DFT results

SCAN run on InSc2O in R-3m, under 4.5 GPa pressure finished: density of electronic states g(E) within roughly 0.2 eV on either side of the Fermi level = 0.283 states/eV per atom, average band velocity magnitude at E_F = 5.170 10⁵ m/s
LDA run on Cd2SSe in I41/amd finished: density of electronic states g(E) within roughly 0.2 eV on either side of the Fermi level = 0.285 states/eV per atom
HSE06 run on L12 AgPt3, under uniaxial strain of +2.25% in the [111] direction finished: density of electronic states g(E) within roughly 0.2 eV on either side of the Fermi level = 0.550 states/eV per atom
rev-vdW-DF2 run on GaTa2Se2 in R-3m, (0001)-plane biaxial strain: +0.75% finished: density of electronic states g(E) within roughly 0.2 eV on either side of the Fermi level = 0.453 states/eV per atom, total energy per atom referenced to zero strain = 1.130 meV per atom, mean in-plane normal stress in the tension-positive convention = 1.252 GPa
PBEsol run on Al2TeS in P4/mmm, on the lattice of Hg2TeS finished: density of electronic states g(E) within roughly 0.2 eV on either side of the Fermi level = 0.373 states/eV per atom, average band velocity magnitude at E_F = 8.268 10⁵ m/s
r2SCAN run on trigonal barium disilicide finished: density of electronic states g(E) within roughly 0.2 eV on either side of the Fermi level = 0.285 states/eV per atom, average band velocity magnitude at E_F = 5.728 10⁵ m/s
PBEsol run on In2Cu2AgAu2 in C2/m finished: density of electronic states g(E) within roughly 0.2 eV on either side of the Fermi level = 0.271 states/eV per atom
HSE06 run on CdHg2Te3 in P-3m1 finished: density of electronic states g(E) within roughly 0.2 eV on either side of the Fermi level = 0.442 states/eV per atom
PBEsol run on Zr2CoGe in P21/m, +1% biaxial strain in the (010) plane finished: density of electronic states g(E) within roughly 0.2 eV on either side of the Fermi level = 0.943 states/eV per atom, total energy per atom referenced to zero strain = 1.758 meV per atom, mean in-plane normal stress in the tension-positive convention = 1.625 GPa
LDA run on Bi2Ti6O in C2/m finished: density of electronic states g(E) within roughly 0.2 eV on either side of the Fermi level = 0.884 states/eV per atom
PBEsol run on FeCo2Si in Fm-3m (remark: doubtful: the average over energy may be far from the value at the Fermi level itself, and can even change the other way) finished: density of electronic states g(E) within roughly 0.2 eV on either side of the Fermi level = 1.262 states/eV per atom
LDA+SOC run on VS2 in P-3m1 finished: density of electronic states g(E) within roughly 0.2 eV on either side of the Fermi level = 0.717 states/eV per atom
HSE06 run on Fe4USi4 in I4/m (remark: not the ground state) finished: density of electronic states g(E) within roughly 0.2 eV on either side of the Fermi level = 0.231 states/eV per atom, near-E_F spin polarization = -16.77 %, highest spin moment of any atom = 1.997 μB
LDA run on LaFe2Si in P63/mmc finished: density of electronic states g(E) within roughly 0.2 eV on either side of the Fermi level = 0.741 states/eV per atom, near-E_F spin polarization = 0.93 %, highest spin moment of any atom = 1.293 μB
r2SCAN+rVV10 run on InCr2C in R3m finished: density of electronic states g(E) within roughly 0.2 eV on either side of the Fermi level = 0.809 states/eV per atom, average band velocity magnitude at E_F = 2.612 10⁵ m/s
r2SCAN run on B19 PdTi in Pmma, under uniaxial strain of -0.5% in the [001] direction finished: density of electronic states g(E) within roughly 0.2 eV on either side of the Fermi level = 1.066 states/eV per atom, average band velocity magnitude at E_F = 3.200 10⁵ m/s, total energy per atom referenced to zero strain = 0.262 meV per atom, uniaxial stress σ (positive in tension) = -0.869 GPa
AM05 run on Pt3Nb in I4/mmm, (001)-plane biaxial strain: -1.2% (remark: doubtful: the average over energy may be far from the value at the Fermi level itself, and can even change the other way) finished: density of electronic states g(E) within roughly 0.2 eV on either side of the Fermi level = 0.533 states/eV per atom
vdW-DF-C09 run on Al2In2NAs3 in P3m1 finished: density of electronic states g(E) within roughly 0.2 eV on either side of the Fermi level = 0.082 states/eV per atom
r2SCAN run on SnPd in Pnma, under uniaxial strain of -1.6% in the [010] direction finished: density of electronic states g(E) within roughly 0.2 eV on either side of the Fermi level = 0.228 states/eV per atom, total energy per atom referenced to zero strain = 0.626 meV per atom, uniaxial stress σ (positive in tension) = -0.546 GPa
r2SCAN run on CdSiSe in P3m1, under 1 GPa pressure finished: density of electronic states g(E) within roughly 0.2 eV on either side of the Fermi level = 0.333 states/eV per atom, average band velocity magnitude at E_F = 7.983 10⁵ m/s
LDA run on VPt2S6 in C2/m finished: density of electronic states g(E) within roughly 0.2 eV on either side of the Fermi level = 0.477 states/eV per atom, near-E_F spin polarization = 93.82 %, highest spin moment of any atom = 1.069 μB
BEEF-vdW run on GaPd2La in P63/mmc finished: density of electronic states g(E) within roughly 0.2 eV on either side of the Fermi level = 0.557 states/eV per atom
AM05 run on In5Ru4Fe in P4/mmm, under 10 GPa pressure finished: density of electronic states g(E) within roughly 0.2 eV on either side of the Fermi level = 1.089 states/eV per atom, near-E_F spin polarization = -26.27 %, highest spin moment of any atom = 1.965 μB
r2SCAN run on Heusler MnCo2Si in Fm-3m, -1% biaxial strain in the (111) plane finished: density of electronic states g(E) within roughly 0.2 eV on either side of the Fermi level = 0.274 states/eV per atom, average band velocity magnitude at E_F = 5.752 10⁵ m/s, near-E_F spin polarization = 99.37 %, highest spin moment of any atom = 3.131 μB, total energy per atom referenced to zero strain = 3.592 meV per atom, mean in-plane normal stress in the tension-positive convention = -5.390 GPa; vs experiment: unstrained MnCo2Si (L21, Fm-3m): ordered moment = 3.6 μB (for Mn)
PBEsol run on NaCl-type tin monophosphide finished: density of electronic states g(E) within roughly 0.2 eV on either side of the Fermi level = 0.319 states/eV per atom, average band velocity magnitude at E_F = 13.96 10⁵ m/s
r2SCAN run on Ta2AlC MAX phase in P63/mmc, at 10 GPa finished: density of electronic states g(E) within roughly 0.2 eV on either side of the Fermi level = 0.291 states/eV per atom
HSE06 run on ScIr2Cd in Fm-3m finished: density of electronic states g(E) within roughly 0.2 eV on either side of the Fermi level = 0.354 states/eV per atom, average band velocity magnitude at E_F = 8.853 10⁵ m/s
optB86b-vdW run on Ni5Fe2Cr in I4/mmm, (001)-plane biaxial strain: -2% (remark: doubtful) finished: density of electronic states g(E) within roughly 0.2 eV on either side of the Fermi level = 0.955 states/eV per atom, near-E_F spin polarization = -61.81 %, highest spin moment of any atom = 2.403 μB
GAM run on strontium copper oxychloride in I4/mmm finished: density of electronic states g(E) within roughly 0.2 eV on either side of the Fermi level = 0.127 states/eV per atom
r2SCAN+D3(BJ) run on In2B3N4As in Imm2 finished: density of electronic states g(E) within roughly 0.2 eV on either side of the Fermi level = 0.200 states/eV per atom
PBEsol run on ZrPo in P63/mmc (remark: doubtful: the average over energy may be far from the value at the Fermi level itself, and can even change the other way) finished: density of electronic states g(E) within roughly 0.2 eV on either side of the Fermi level = 0.484 states/eV per atom
r2SCAN run on ZnFe5Mn2 in I4/mmm (remark: doubtful: it relaxed to a cell whose proportions differ from the given one's by over 8%) finished: density of electronic states g(E) within roughly 0.2 eV on either side of the Fermi level = 0.650 states/eV per atom, near-E_F spin polarization = -47.02 %, polycrystalline shear modulus in the Voigt-Reuss-Hill approximation = 57.18 GPa, Hill-averaged Young's modulus = 149.7 GPa, stiffness matrix element C11 = 166.1 GPa, stiffness matrix element C12 = 113.5 GPa